DFT results

Task: estimate the r2SCAN+rVV10 result for C11H8Cl4N3ORe [P-1].
Answer: energy above the ground-state hull 297 meV per atom, cohesive energy 4.98 eV per atom, mass density 2.50 g/cm^3 and E_form (SOC) -0.191 eV per atom